DFT results

Crystal	Case	Functional	Remark	Core-level C 1s binding-energy shift (relative to C bonded to 2 H, C and Ru in gaseous Ru(dmbd)(CO)3, after adding the adsorbate-free surface's work function) [eV]
bare TiN(100)	C atom (in C8H10O2Ru; bonded to 2 H, C and Ru; one of 2 alike) of the adsorbed product of the step Ru(dmbd)(CO)3 → Ru(dmbd)(CO)2* + CO* (dmbd = 2,3-dimethylbutadiene), coverage 0.86 per nm²	RPBE ΔSCF on r2SCAN+rVV10 geometries	not checked against measurements; the product may have lower forms; the hole is probably overscreened in this small cell; a charge-transfer final state, so the main line may lie higher	-3.19